{"formula": "Ga2Sc5N7", "sg": "C2/m", "xc": "DFT (PBE)", "formation energy [eV per atom]": -1.33}
{"formula": "BiSe2", "sg": "P63/mmc", "xc": "DFT (PBE)", "remark": "doubtful: it includes the strain energy of another functional's geometry", "formation energy [eV per atom]": -0.07}
{"formula": "AlGaPSb", "sg": "P3m1", "xc": "r2SCAN meta-GGA", "formation energy [eV per atom]": -0.31}
{"formula": "Ga6PAs2Sb3", "sg": "Pm", "xc": "SCAN", "remark": "doubtful: it includes the strain energy of another functional's geometry", "formation energy [eV per atom]": -0.23}
{"formula": "Ga4P3N", "sg": "P-43m", "xc": "PBE+D2", "remark": "doubtful: it includes the strain energy of another functional's geometry", "formation energy [eV per atom]": -0.35}
{"formula": "Al3BN4", "sg": "P3m1", "xc": "DFT (PBEsol)", "formation energy [eV per atom]": -1.17}
{"formula": "In2NSb", "sg": "P3m1", "xc": "DFT (PBE)", "formation energy [eV per atom]": 0.23}
{"formula": "Zn2ZrTiO6", "sg": "R3", "xc": "DFT-LDA", "remark": "doubtful: it includes the strain energy of another functional's geometry", "formation energy [eV per atom]": -2.74}
{"formula": "Co15Y5C4", "sg": "P4/mmm", "xc": "DFT (PBE)", "formation energy [eV per atom]": -0.12}
{"formula": "ordered In0.75Ga0.25P", "sg": "Cmmm", "xc": "DFT (PBEsol)", "formation energy [eV per atom]": -0.02}
{"formula": "Ta3Nb3Zn4", "sg": "Amm2", "xc": "MACE-MPA-0 (machine-learned potential)", "formation energy [eV per atom]": 0.08}
{"formula": "MoVC2", "sg": "Pmma", "xc": "PET-MAD-S 1.6 (machine-learned potential)", "formation energy [eV per atom]": -0.17}
{"formula": "ordered Sr0.5Ca0.5F2", "sg": "R-3m", "xc": "DFT (PBE)", "formation energy [eV per atom]": -4.06}
{"formula": "TaHfC2", "sg": "Pm", "xc": "PET-MAD-S 1.6 (machine-learned potential)", "formation energy [eV per atom]": -0.95}
{"formula": "Pb2Mn2Ca", "sg": "I4/mmm", "case": "ferromagnetic configuration", "xc": "WC", "remark": "doubtful: it includes the strain energy of another functional's geometry", "formation energy [eV per atom]": 0.21}
{"formula": "PbCdMgGeO6", "sg": "R3", "xc": "DFT (PBEsol)", "formation energy [eV per atom]": -1.59}